Simulation summary

## atomic O adsorbed on Si0.5Ge0.5(100)-(2×1), with one H on each dimer atom, coverage 0.82 per nm²
ωB97M-V//r2SCAN+rVV10 results
remark: not checked against measurements; one random arrangement of the alloy; a bond of the surface opens
adsorption energy (negative if bound): -6.48 eV
ΔE_ads relative to ½ O₂(g): -3.80 eV

## pyridine adsorbed on amorphous SiO2 with 2.1 OSiMe3 and 2.1 OH per nm², 0.69 intact molecules per nm²
ωB97M-V//r2SCAN+rVV10 results
remark: not checked against measurements; distant slab atoms move, so it may depend on the cell's size; one small patch, and a learned potential made the glass; the surface is metastable, as it has a lower form
adsorption energy (negative if bound): -0.84 eV

## 4H-SiC in P63mc, interstitial Si, 4H polytype, charge -1, spin 1/2, about C1 symmetry, nucleus: C with 4 Si at 1.87 to 1.92 Å, 2.66 Å from the atom with the most spin
r2SCAN on HSE06 geometries results
remark: this charge is never the stable one; in a test radical the isotropic part was over 25% off the all-electron value
¹³C isotropic hyperfine parameter a_iso: 34.3 MHz
dipolar part of the ¹³C hyperfine interaction, (A∥ − A_iso)/2: 3.68 MHz

## CH₃CH₂OH* → CH₂CH₂OH* + H* on Rh(111) precovered with 6.0 Cl/nm², periodic surface cell of 1.01 square nanometres
rev-vdW-DF2 results
remark: not checked against measurements
reaction energy with each species adsorbed separately: 0.34 eV

## amorphous multicomponent oxide with In, Ga and Zn cations in a mole ratio of 1:3:2, O atom (bonded to 2 Ga and 1 Zn at 1.82 to 1.98 Å), no defects, quench #4
DFT (r2SCAN) results
remark: such values missed their lab check; a learned potential made the glass
¹⁷O quadrupole coupling C_Q (eQV_zz/h): 4.69 MHz
asymmetry parameter η of the electric field gradient tensor: 0.45

## thermal ALD of IrAl on Al/Ir-terminated IrAl(110) from Ir(acac)3, then Al(CH3CH(CH2)CH3)3, doses: 10 Pa for 2 s then 100 Pa for 10 s, with 5 s purges, acac: acetylacetonate
a mean-field microkinetic model on optB88-vdW//rev-vdW-DF2 (worse than guessing on published processes) results
remark: this model missed its lab check; the model has no sink for the precursor's carbon, so any that stays limits growth; no growth of IrAl, with solid C favoured; that may be false, as this functional puts deposition too far uphill
net number of Al atoms deposited per unit area per cycle at 100 °C: 0.00 atoms/nm²
net number of Ir atoms deposited per unit area per cycle at 100 °C: 0.00 atoms/nm²
net number of Al atoms deposited per unit area per cycle at 200 °C: 0.00 atoms/nm²
net number of Ir atoms deposited per unit area per cycle at 200 °C: 0.00 atoms/nm²

## non-polar orthorhombic (Pbcn) Hf0.5Zr0.5O2 with V on 6.25% of the cation sites and N on 3.12% of the anion sites, stress-free, one quasi-random Hf15Zr15V2O62N2 cell
r2SCAN+rVV10 results
remark: not checked against measurements
shortest pseudocubic lattice parameter: 4.938 Å
intermediate pseudocubic lattice constant: 5.164 Å
length of the longest pseudocubic cell edge: 5.657 Å

## amine-functionalized monoclinic HfO₂(001) bearing 3.8 bridging NH₂ and 3.8 bridging OH groups per square nanometer, reaction NH2* + aniline → NHPh* + NH3, surface cell area 1.06 nm², p = 10 Pa
transition-state theory on ωB97M-V//r2SCAN+rVV10 results
remark: r2SCAN+rVV10 missed its lab check on sticking probabilities; the slab has a lower form
log10 of the net turnover frequency in s⁻¹ at 150 °C, neglecting competing reactions: 0.0
log10 of the net turnover frequency in s⁻¹ at 250 °C, neglecting competing reactions: -0.1
log10 of the net turnover frequency in s⁻¹ at 350 °C, neglecting competing reactions: -0.2
log10 of the net turnover frequency in s⁻¹ at 450 °C, neglecting competing reactions: -0.2

## an α-In2Se3-type monolayer of Ga2Se3, at -1% biaxial strain, uniform polarization reversal at fixed lattice
DFT (r2SCAN) results
remark: not checked against measurements
switching barrier: 42.36 meV per 5-atom cell

## lanthanum and chlorine co-doped monoclinic ZrO₂ (P21/c) with cation-site and anion-site dopant fractions of 3.12% and 1.56% respectively, stress-free, Zr₃₁LaO₆₃Cl SQS supercell, one configuration
r2SCAN+rVV10 results
density (ρ): 5.863 g/cm^3
effective polar phonon frequency: 336 cm^-1

## bixbyite indium oxide, Na on the In site (Na_In), charge 0, on the In site with 6 O at 2.13 to 2.23 Å, atom: In with 5 O at 2.08 to 2.21 Å, 3.4 Å from the defect
DFT (r2SCAN) results
ground-state q_Bader(In): 1.88 e
In Bader charge variation ΔQ with respect to the perfect lattice: -0.06 e

## the aqueous cleavage of the Si-C bond of Si(CH3)3-CH3 (a cluster model of a low-k organosilicate) by HF2⁻, 3 further explicit waters, etchant at 1 mol/L, an alternative to the lowest path found, direct path with no adduct
ωB97M-V/SMD//B3LYP-D4 results
remark: this method missed its lab check
ΔG‡ at 25 °C (maximum rise in G from the reactants or any prior minimum): 198.2 kJ/mol

## N on O's site with added H near the interface of amorphous Al2O3 on amorphous InGaZnO4, 2.7 Å into the amorphous InGaZnO4 from interface 2
hybrid DFT (HSE06) results
remark: one site in one model; its depth differs with its charge; this method missed its lab check
isotropic N-14 hyperfine coupling constant of the atom with the largest spin density, charge state +3: 36.3 MHz

## InGaZnO₄ (amorphous, quench rate = 270 K/ps), H atom (neighbours In at 1.76 Å (which has 5 O); nearest O at 2.50 and 2.73 Å) at interstitial H (charge -1; as H on metal; nearest metals In at 1.8 Å, In at 2.8 Å, Zn at 3.1 Å, Ga at 3.1 Å and Zn at 3.3 Å)
HSE06 on r2SCAN geometries results
remark: such values missed their lab check, which had only other elements; a learned potential made the glass; usually not the lowest form at this charge
C_Q(²H): 0.056 MHz
asymmetry parameter η of the electric field gradient tensor: 0.04

## aqueous cleavage of the Si-N bond of SiH3-NHSiH3 (a cluster model of hydrogen-rich nitride or polysilazane) by F⁻, extra explicit waters: 3, etchant: 1 M, mechanism: associative
r2SCAN-D4/SMD//B3LYP-D4 results
remark: this method missed its lab check; the change with temperature is unreliable; rough, as its top isn't a saddle; ωB97M-V's Si-N barriers are far below those from measured etch rates
log10 of the Eyring rate constant per bond (s⁻¹) at 80 °C and 1 M etchant: 1.2

## beta-Si3N4 in P63/m, B on Si's site next to O on N's site, charge 0, on the N site with 3 Si at 1.73 Å, atom: B with 3 N at 1.47 to 1.51 Å, part of the defect
r2SCAN ΔSCF results
remark: such values missed their lab check, which had only other elements
B 1s BE shift referenced to the boron-on-silicon defect with charge -1: 0.60 eV
initial-state contribution to the B 1s core-level shift relative to substitutional B on the Si site in charge state -1: 0.56 eV
final-state contribution to the B 1s core-level shift relative to B on the Si site in charge state -1: 0.04 eV

## electron-attachment-induced fragmentation of vapor-phase MoCl₄(NH₂) into MoCl₃(NH₂)⁻ and neutral Cl
r2SCAN-D4//ωB97X-D3(BJ) results
remark: not checked against measurements
thermochemical threshold at 0 K: 0.56 eV

## OH/H-terminated Ge(100)-(2×1) (one of each per dimer, all OH on the same side of the dimer row), band of the Ge-H stretch of GeH bonded to three Ge (one mode per cell) at the reacting site before the step O-H* + Hf(NMe2)4 → O-Hf(NMe2)3* + HNMe2, slab model with a cell area of 1.3 nm²
rev-vdW-DF2 results
mean internuclear distance r of the bonds taking part in the stretch: 1.555 Å

## substitutional fluorine impurity (F_O) in amorphous In-Ga-Zn-O of composition In:Ga:Zn = 1:3:6, oxygen position formerly bound to gallium at 1.87 and 1.92 Å, zinc at 2.02 Å and indium at 2.42 Å, Fermi level at the bottom of the conduction band, relative to half a molecule each of F₂ and O₂
HISS results
remark: a learned potential made the glass; not checked against measurements; one site in one model; may include the glass's own relaxation; the ion has left its site, so it's more like an interstitial near a neutral vacancy
formation energy in charge state -1: 0.33 eV

## ZnO in P63mc, wurtzite structure, in tension along [0001], other stresses relaxed
DFT (r2SCAN) results
stiffness of the softest long-wavelength acoustic mode at a tensile strain of 15%: 19.7 GPa

## HI(a) → H(a) + I(a) dissociation step on the Co/Si-terminated CoSi(100) facet
RPBE//rev-vdW-DF2 results
remark: the saddle is mainly another motion than the bond's breaking
intrinsic activation energy of the surface step, from the adsorbed reactant: 0.10 eV
apparent activation energy relative to the gas-phase reactant: -0.15 eV

## gas-phase dissociation Si(OtBu) → Si + OtBu
CCSD(T)//ωB97X-D3(BJ) results
remark: not checked against measurements
dissociation energy at 0 K: 4.62 eV

## initially clean Si(100)-p(2×2) with buckled dimers after adsorption of 5.1 Br atoms per nm², reaction Br(g) → Br(surface), in-plane supercell area: 1.18 nm2
r2SCAN+rVV10 results
remark: this method missed its lab check on metals
average ΔE of reaction over the coverage range from zero to the present coverage: -3.64 eV

## wurtzite GaN co-doped with Ca (4.17% of cation sites) and Si (4.17% of cation sites), stress-free, Ga₄₄Ca₂Si₂N₄₈ SQS supercell, one configuration
r2SCAN+rVV10 results
volume per cation site: 22.84 Å^3
c-to-a ratio: 1.627
mean wurtzite internal parameter u: 0.3770

## amorphous Al2O3 with 7.2 OH per nm², reaction MoO2Br2 → MoO2Br* + Br*, 1.11 nm² cell
r2SCAN+rVV10 results
remark: one patch of a glass that a learned potential made; other bonds change too; the slab has a lower form
transition-state Bader charge of the reacting O atom: -1.68 e
transition-state Bader charge of the reacting Al atom: 2.58 e
transition-state Bader charge of the reacting Mo atom: 2.49 e
transition-state Bader charge of the reacting Br atom: -0.72 e

## C₂H₂ adsorbed on the N-terminated (101̄1) surface of ε-TaN
detailed balance with unit sticking on optB88-vdW//rev-vdW-DF2 results
remark: the same calculation in rev-vdW-DF2 missed its lab check on binding energies
common logarithm of the desorption rate coefficient k_des in s⁻¹ at 200 °C: -20.7
common logarithm of the desorption rate coefficient k_des in s⁻¹ at 300 °C: -14.1
common logarithm of the desorption rate coefficient k_des in s⁻¹ at 400 °C: -9.5

## dissociative ionization of gaseous Sb(OH) to Sb + OH⁺ + 2 e⁻ by electron impact
ωB97M-V//ωB97X-D3(BJ) results
remark: not checked against measurements
thermochemical threshold at 0 K: 16.03 eV

## ScAl in Pm-3m, interstitial Al, Al-Al dumbbell on Al's site, oriented about ⟨-111⟩
RPBE + dilute-defect thermodynamics results
remark: not checked against measurements
apparent activation energy of defect formation at 300 °C in the perfectly stoichiometric compound: 2.99 eV
apparent activation energy of defect formation at 300 °C for a 0.2 at.% Al excess: 2.47 eV
apparent activation energy of defect formation at 300 °C for a 0.2 at.% Sc excess: 3.34 eV

## antiperovskite La3AlN in Pm-3m, r2SCAN structure
DFT (r2SCAN) results
remark: without dispersion, so weakly bound layers or chains may lie too far apart
⟨vF⟩: 4.95 ×10⁵ m/s

## TiSi₂(001) (Strukturbericht C54, clean surface), N atom (in N2; bonded to N, and to Ti of the surface) of reacted N2O (split into N2 (on Ti) and O (on Si and Ti)), adsorbed at an areal density of 0.64/nm²
PBEsol ΔSCF on r2SCAN+rVV10 geometries results
remark: not checked against measurements; the thin slab distorts; the surface is metastable, as it has a lower form; other products may be lower
core-level N 1s binding-energy shift (relative to N bonded to N and O in gaseous N2O, after adding the adsorbate-free surface's work function): -8.57 eV

## BN (boron nitride) in F4̄3m, B vacancy neighboring the N vacancy (V_B–V_N), charge +2, spin 1, about C3v symmetry, nucleus: B with 4 N at 1.52 to 1.58 Å, 1.52 Å from the atom with the most spin, mean of 6 alike
PBEsol on HSE06 geometries results
remark: the sign means little, as η is near 1
¹¹B nuclear quadrupole coupling eQV_zz/h: -0.58 MHz

## the gas-phase dissociation InMe3(PMe3) → InMe3 + PMe3
ωB97M-V//ωB97X-D3(BJ) results
remark: not checked against measurements
dissociation energy at 0 K: 0.70 eV